compound; symmetry; case; method; remark; result
amorphous ZrSiO4; -; reaction Si-O + NH3 → Si-NH2 + H-O of one molecule with one Si-O bond, at one 1.68 Å bond picked as typical, with the attacked Si bonded to 4 O, and the leaving O to 2 Si and 1 Zr at angles of 87° and 123° to the bond; r2SCAN on r2SCAN+rVV10 geometries; "barely checked against measurements; a learned potential made the glass; other bonds change too; probably about 0.2 eV too low, to judge by coupled cluster on molecules; the search is unsure in glasses with a metal; the highest of 3 saddles; includes the molecule's move from another atom, where it may react more easily; a higher saddle may lie on the way"; Ea (from the molecule's lowest state next to the bond) 2.50 eV
outward diffusion of F at the Si-terminated PtSi(011) surface; -; axes b < a < c, the most weakly bound atom of an adsorbed layer of 5.1 F atoms/nm² (4 per cell), with the others left on the surface, from its most stable site up to 2.37 Å deep to that on the surface; rev-vdW-DF2; "not checked against measurements; the saddle leads to a state with a displaced host atom"; "energy barrier for the entire pathway, neglecting zero-point vibrational energy 1.54 eV; change in the energy barrier on including zero-point energy -0.01 eV; pre-exponential factor at 300 °C 4.2e+12 s⁻¹"
a-InGaZnO (In:Ga:Zn = 3:1:2); -; "Ga atom (bonded to 4 O; 3.68 Å from the defect) at an O vacancy (charge 0; the missing O was bonded to 1 In and 2 Zn; nearest metals Zn at 1.7 Å, Zn at 1.8 Å, In at 1.8 Å, In at 3.2 Å and Ga at 3.5 Å)"; LAK on r2SCAN geometries; "such values missed their lab check; a learned potential made the glass"; C_Q(⁷¹Ga) 9.9 MHz
aqueous HO2⁻ oxidizing the Si-Si bond of the silicon model cluster SiH3-SiH3; -; 1 further explicit water, etchant at 1 mol/L, an alternative to the lowest path found, multistep oxidation; LC-ωPBE-D3(BJ)/SMD//B3LYP-D4; "this method missed its lab check; with so few waters the barrier may be far off"; overall free-energy barrier ΔG‡ (25 °C, largest climb from the reactants or any earlier minimum) 73.0 kJ/mol
originally adsorbate-free amorphous InGaZnO4 following an uptake of 12.0 HBr per nm²; -; 1.16 nm² cell; r2SCAN+rVV10; "a rebuilt layer, which a real surface needn't reach; one patch of a glass that a learned potential made"; "mean Bader charge of added Br bonded to 1 Zn -0.59 e; average Br-Zn distance for added Br with 1 bonded Zn neighbors 2.350 angstrom"
decomposition of Al(Me-amd)I2* to AlI2* + Me-amd* on the Al-terminated (100) face of NiAl; -; Me-amd: N,N'-dimethylacetamidinate; harmonic transition-state theory on rev-vdW-DF2; "this method missed its lab check on barriers; an adsorbate has partly split; the surface itself rearranges; only an estimate, as no saddle converged; further bonds break past the saddle"; log10 of the site-normalized backward rate constant in s⁻¹ at unit coverages, 300 °C 3.4
fluorinated monoclinic ZrO2(-111), with 18.0 F per nm²; -; "ligand transfer F* + TiCl4 → Cl* + TiFCl3, which hands Cl to a top Zr atom (originally bonded to 5 F and 3 O; already with 2 Cl in place of as many F), 1.33 nm² cell"; ωB97M-V//r2SCAN+rVV10; "not checked against measurements; other bonds change too; the ligand ends on another atom; the starting surface has a lower form; the surface is metastable, as it has a lower form"; reaction energy from the separated reactants to the separated products 0.18 eV
SiHCl3(ads) → SiCl3(ads) + H(ads) on Ti5Si3(0001) with mixed Si/Ti termination; -; -; harmonic transition-state theory on rev-vdW-DF2; "this method missed its lab check on barriers; the program warned about an electronic state; it probably has a faster way to split"; "log10 of the rate constant of the forward reaction in s⁻¹ at 200 °C 9.7; log10 of the rate constant of the forward reaction in s⁻¹ at 300 °C 10.2; log10 of the rate constant of the forward reaction in s⁻¹ at 400 °C 10.6; log10 of the site-normalized backward rate constant in s⁻¹ at unit coverages, 300 °C -2.1; log10 γ at 300 °C, γ = reaction probability per gas-surface collision 0.0"
bare (10-10) surface of GaN; -; ordered monolayer of the alcohol C8H18O (R-OH → RO* + H*, R = octyl, H* on a surface anion); optB88-vdW on rev-vdW-DF2 geometries; this kind of calculation missed its lab check; energetically most favorable coverage on a per-molecule basis (out of 2.43, 3.04 and 4.06) 4.06 molecules/nm²
interstitial O in a non-crystalline In-Ga-Zn mixed oxide (In:Ga:Zn = 5:1:3 by moles of metal); -; at a site where it rests at charge 0 as a peroxide ion, with O bonded to Zn at 1.97 Å, In at 2.35 Å, and O bonded to In at 2.11 Å, In at 2.16 Å; HISS; "a learned potential made the glass; not checked against measurements, and a related check on crystals missed; a single hole may be bound too weakly; one site in one model"; "(2−/−) thermodynamic transition level below the conduction band edge 1.46 eV; (2−/−) thermodynamic transition level above the valence band edge 1.48 eV"
Ta4N3; I4/mmm; iridium interstitial defect, vacancy-ordered rock-salt structure; PBEsol on r2SCAN geometries; not checked against measurements; E_sol(Ir) vs. bulk Ir 5.27 eV
interstitial H in amorphous In-Ta oxide (In:Ta = 5:1); -; mean over sites; HISS; "a learned potential made the glass; not checked against measurements"; lowest single-hop barrier, charge +1, proton hopping to another O 0.63 eV
reaction Cu(acac)* → Cu* + acac* on Al/Cu-terminated η2-CuAl(001) (axes b < c < a); -; acac: acetylacetonate; harmonic transition-state theory on r2SCAN+rVV10//rev-vdW-DF2; the same calculation in rev-vdW-DF2 missed its lab check on barriers; "log10 of the rate constant of the forward reaction in s⁻¹ at 200 °C 6.7; log10 of the rate constant of the forward reaction in s⁻¹ at 300 °C 8.1; log10 of the rate constant of the forward reaction in s⁻¹ at 400 °C 9.1; log10 of the site-normalized backward rate constant in s⁻¹ at unit coverages, 300 °C 8.4"
amorphous-phase TiSi2O6; -; one Kr atom, at one cell's lowest site, centred 3.07 Å from the nearest atom of the undisturbed glass, closest contact Kr to O 3.17 Å, at rest; r2SCAN+rVV10; a learned potential made the glass; "largest harmonic wavenumber of the guest species with the host immobilized 80 cm^-1; rigid-host harmonic frequency ω of guest mode 2 (in descending order of frequency) 40 cm^-1; 3rd highest harmonic frequency of the guest (host atoms fixed) 30 cm^-1"
the aqueous cleavage of the Si-O bond of Si(OSiH3)2(OH)-OSiH3 (a cluster model of SiO2) by HF with HCl; -; 3 further explicit waters, etchant at 1 mol/L, its parts already together, associative path; LC-ωPBE-D3(BJ)/SMD//B3LYP-D4; this method missed its lab check; "ΔG(IM2) relative to isolated reactants (adduct, T = 25 °C) 56.4 kJ/mol; G(TS3, H transfer) − G(isolated reactants) at 25 °C 52.8 kJ/mol"
rutile titanium dioxide; P4_2/mnm; ruthenium at the titanium position, charge +1, spin 3/2, about D2h symmetry, nucleus: Ti with 6 O at 1.93 to 2.02 Å, 3.59 Å from the atom with the most spin, mean of 4 alike; r2SCAN on HSE06 geometries; "hardly checked against measurements for such a metal; in a test radical the isotropic part was over 25% off the all-electron value"; "isotropic hyperfine parameter a for ⁴⁷Ti -0.91 MHz; axial component of the ⁴⁷Ti hyperfine tensor, (A∥ − a_iso)/2 -0.18 MHz"
anatase TiO2 supercell of 16 formula units with 1 In and 1 Sb substituting for Ti; -; lowest arrangement found, stress-free, space group P1; r2SCAN+rVV10; not checked against measurements; maximum deviation of oxygen from its ideal crystallographic position 0.18 angstrom
second intermediate in the aqueous cleavage of the Si-N bond of SiF2-NH in the ring SiF2NH(SiH2NH)3 (a cluster model of silicon nitride) by OH⁻; -; "3 further explicit waters, etchant at 1 mol/L, associative path; at this point: adduct"; B3LYP-D4/C-PCM; -; "Si–N(leaving group) distance 1.748 angstrom; interatomic distance between Si and O in the new bond 1.683 angstrom; new bond–leaving group bond angle 119 degrees"
Cl at the coincidence boundary between Ru (0001) and hexagonal wurtzite AlN (000-1) terminated by N; -; one solute atom per 0.76 nm², matched at 4:3 surface cells, rotated by 30°, AlN strained by 0.5% and 0.5%; DFT (PBEsol); "the same calculation in r2SCAN missed its lab check; an idealized interface, with no sites tried inside the AlN; includes a transfer of charge that parted faces wouldn't have"; Rice-Wang strengthening energy per solute atom (positive = strengthening, negative = embrittling), solute remaining on the AlN surface -2.94 eV
gaseous PtH(SiCl3)(CH3)2; -; -; ωB97X-D3(BJ); a species has a lower, rearranged form; permanent electric dipole moment (μ) 2.23 D
hydroxylated HfO2(-111) of the monoclinic phase, with 2.3 terminal and 2.3 bridging OH groups per nm²; -; reaction O-H* + GeF4 → O-GeF3* + HF (first ligand exchange), 1.31 nm² cell; r2SCAN+rVV10; charges from the smooth valence density; "transition-state Bader charge of the reacting hydrogen atom 0.69 e; transition-state Bader charge of the reacting germanium atom 2.61 e; transition-state Bader charge of the reacting fluorine atom -0.78 e"
δ-phase ZnCl2(100); -; ligand transfer Cl* + Zn(C2H5)2 → C2H5* + ZnCl(C2H5), which hands C2H5 to a top Zn atom (originally bonded to 4 Cl), 1.82 nm² cell; r2SCAN+rVV10; "this method missed its lab check on barriers; a lower path may exist; the saddle may be that of another motion"; "reaction barrier with respect to the adsorbed reactant 0.66 eV; ETS relative to the separated reactants 0.12 eV; backward barrier from an intermediate 0.18 eV; overall energy barrier, desorption included (largest energy rise from any state to any later state) 1.06 eV"
theta-alumina; -; magnesium at the aluminum position, charge 0, spin 1/2, on the Al site with 6 O at a mean 1.93 Å, about C1 symmetry, nucleus: O with 2 Al at 1.72 to 1.73 Å and 1 Mg at 1.96 Å, 2.85 Å from the atom with the most spin; r2SCAN on HSE06 geometries; "HSE06, which gave the structure, may spread the hole too far; in a test radical the isotropic part was over 25% off the all-electron value"; "¹⁷O isotropic hyperfine coupling constant -8.86 MHz; anisotropic ¹⁷O hyperfine coupling constant b (A∥ = a + 2b) -9.92 MHz"
Ge (germanium); -; phosphorus substitutional paired with a sulfur substitutional, at the measured lattice, charge +1, C3v symmetry, atom: the defect's S, with 3 Ge as neighbours; r2SCAN meta-GGA; -; "highest single-atom vibrational wavenumber with all other atoms frozen 280 cm^-1; Einstein wavenumber along the intermediate principal axis (all other atoms fixed) 280 cm^-1; Einstein wavenumber along the softest principal axis (all other atoms fixed) 134 cm^-1"